DFT results

We ran rev-vdW-DF2 on dissociation of adsorbed O$_2$ into 2 adsorbed O atoms on Rh(211) at an O precoverage of 16.9 nm⁻² (1.07 nm² surface supercell) (remark: this method missed its lab check on clean surfaces' barriers; the surface itself rearranges; an adsorbed state may be short-lived; the layer has a lower arrangement that the search missed; may include a further rebuilding of the surface; the layer is metastable; the products may have a lower form, or attract) and found that its reverse activation barrier from the separately adsorbed products is 0.81 eV.
We ran rev-vdW-DF2 on dissociation of adsorbed Si$_2$H$_6$ into 2 adsorbed SiH$_3$ on Mo(110) at a F precoverage of 10.7 nm⁻² (1.12 nm² surface supercell) (remark: this method missed its lab check on clean surfaces' barriers; the layer rearranges into a higher form than its reference, and a lower one may exist; an adsorbed state may be short-lived; the layer has a lower arrangement that the search missed; only an estimate, as no saddle converged; further bonds break past the saddle) and found that its reverse activation barrier from the separately adsorbed products is 3.28 eV.
We ran rev-vdW-DF2 on the reaction C2* → 2 C* on Ru(0001) precovered with 11.8 F per nm² (1.02 nm² surface supercell) (remark: this method missed its lab check on clean surfaces' barriers; the barrier may be too high, as the path starts above the reactants' lowest state) and found that its reverse activation barrier from the separately adsorbed products is 1.85 eV and its energy of the transition state less that on the clean surface, both relative to the gas is 2.92 eV.
When the reaction AlH(CH3)2* → AlH(CH3)* + CH3* on Al-terminated θ-CuAl2(001) precovered with 21.9 Cu per nm² (1.46 nm² cell) is calculated with rev-vdW-DF2 (remark: this method missed its lab check on clean surfaces' barriers; the surface itself rearranges; a bond is so stretched that an adsorbate may be little more than its pieces; the layer rearranges into a lower form than its reference; an adsorbed state may be short-lived; the layer has a lower arrangement that the search missed; counts from the reactant's rearranged layer; the top may be too high, as its layer is in a higher form than the reactant's; the layer is metastable), the reverse activation barrier from the separately adsorbed products is 0.07 eV.
When the reaction Co(NO)* → Co* + NO* on Co/Si-terminated CoSi(100) precovered with 15.4 Si per nm² (1.17 nm² surface supercell) is calculated with RPBE//rev-vdW-DF2 (remark: the surface itself rearranges; the layer rearranges into a higher form than its reference, and a lower one may exist; the program warned about an electronic state), the reverse activation barrier from the separately adsorbed products is 1.41 eV.